Q: What does DFT-PBE give for MgCN2 (magnesium cyanamide) in I-42d?
A: The net magnetization is 0.0 μB/atom.

Q: What does r²SCAN+U give for Pd3V2O8 in R-3m?
A: The net magnetization is 0.0 μB/atom.

Task: estimate the DFT (r2SCAN) result for ThUN2 in R-3m.
Answer: net magnetization 0.5 μB/atom

Q: What does DFT (r2SCAN) give for CrNbO4 (chromium niobate) in Cmmm?
A: The mean atomic volume is 11 A^3/atom.

Task: estimate the DFT-PBE result for SmPtSn in P-62m.
Answer: mean atomic volume 23 A^3/atom

Q: What does DFT (LDA) give for MnB2O4 in C2/c (compare: mixture)?
A: The computed LDA band gap is 1.67 eV.

Q: What does r²SCAN+rVV10 give for CsBaSb in P-62m?
A: The ρ is 4.68 g/cc and the cohesive energy E_c is 2.86 eV atom⁻¹.

Task: estimate the DFT (r2SCAN) result for VO in P63/mmc.
Answer: largest site-resolved magnetic moment 2.32 μB and μ_0M_s 1.66 T

Q: What does r²SCAN+rVV10 give for La4Cu3Sb8 in I-42m?
A: The net magnetization is 0.0 μB/atom.

Task: estimate the r²SCAN+rVV10 result for Ba3Cu6O8Br2 in P4/mmm.
Answer: heat of formation -1.5 eV atom⁻¹

Q: What does PBEsol+DMFT at 600 K with a fixed double counting, paramagnetic give for YCo in R-3m (double counting: fixed, kelvin: 600)?
A: The band gap of the paramagnetic state from DMFT is 0.0 eV, the DMFT quasiparticle mass enhancement m*/m_b is 1.4, the γ_DMFT per f.u. is 10.1 mJ/(mol K²), the maximum persistent local magnetic moment along one axis in the paramagnetic state (DMFT) is 0.3 μB and the largest single-axis instantaneous local moment from dynamical mean-field theory is 1.47 μB.

Task: estimate the DFT-PBE result for CaB6 (calcium hexaboride) in Pm-3m.
Answer: net magnetization 0.0 μB/atom

Q: What does r²SCAN+U+rVV10 give for RbCoO2 in P21/c?
A: The heat of formation is -1.4 eV atom⁻¹.

Task: estimate the DFT (r2SCAN) result for Y2NiIr6 in R-3m.
Answer: bulk modulus 227 GPa

Q: What does DFT (r2SCAN) give for RbSrPt4 in Cmmm?
A: The mean atomic volume is 23 A^3/atom.

Task: estimate the hybrid DFT (HSE06) result for Ba3Cu2S2F4 in Fmmm.
Answer: computed lowest direct bandgap 3.03 eV

Task: estimate the r²SCAN+rVV10 result for Cs7Fe3O8 in P1.
Answer: heat of formation -1.6 eV atom⁻¹

Task: estimate the r²SCAN+rVV10 result for Ag2AuPS4 in C2.
Answer: ρ 5.56 g/cc and cohesive energy E_c 3.44 eV atom⁻¹

Task: estimate the DFT (r2SCAN) result for TiCo2As in Fm-3m.
Answer: largest site-resolved magnetic moment 1.36 μB, μ_0M_s 0.65 T, magnitude of the spin polarisation P at the Fermi energy 36 % and min(E_non-FM) − E_FM 17 meV per magnetic atom

Q: What does r²SCAN+rVV10 give for NaN3 in R-3m?
A: The heat of formation is -0.2 eV atom⁻¹.
In experiments on it, the formation enthalpy is 22 kJ/mol (298 K).

Task: estimate the a learned potential, on a structure that the potential relaxed and DFT didn't result for Li4Ba3Ge2N6 in C2/m.
Answer: volume after relaxation with a machine-learning interatomic potential instead of DFT 13.98 A^3/atom, MLFF formation energy E_form of the MLFF-optimised structure without DFT re-optimisation -0.642 eV atom⁻¹ and MLIP energy above competing phases (MLIP-relaxed structure, no DFT relaxation) 6 meV/atom

Q: What does r²SCAN+rVV10 give for Mg3MnSe4 in P-4m2?
A: The largest site-resolved magnetic moment is 4.26 μB, the μ_0M_s is 0.00 T and the min(E_non-FM) − E_FM is -75 meV per magnetic atom.

Q: What does r²SCAN+U give for Mn2Mo2O9 in R-3?
A: The ρ is 2.77 g/cc and the energy relative to competing phases is 102 meV/atom.

Q: What does r²SCAN+rVV10 give for Li2BeF4 (FLiBe) in Pnma?
A: The net magnetization is 0.0 μB/atom.

Task: estimate the DFT-PBEsol result for RbSiB in C2/m.
Answer: heat of formation 0.2 eV atom⁻¹

Task: estimate the mBJ result for AgHgSbSe2S in Cmc21.
Answer: computed TB-mBJ bandgap 1.10 eV

Q: What does DFT-PBE give for SrPdO3 in Cmcm?
A: The net magnetization is 0.0 μB/atom.

Task: estimate the DFT (r2SCAN) result for Co2AsS3 in P21.
Answer: mean atomic volume 14 A^3/atom

Task: estimate the r²SCAN+rVV10 result for CsRb2PdF5 in P4/mbm.
Answer: bulk modulus 32 GPa

Q: What does hybrid DFT (HSE06) give for BaAl2Se2S2 in Cccm?
A: The computed lowest direct bandgap is 4.39 eV, the ρ is 3.54 g/cc and the energy relative to competing phases is 9 meV/atom.

Task: estimate the DFT (r2SCAN) result for Ba3Au in R-3.
Answer: computed band-gap energy 0.0 eV

Task: estimate the DFT (r2SCAN) result for Ta3FeC3 in P4/nmm.
Answer: net magnetization 0.0 μB/atom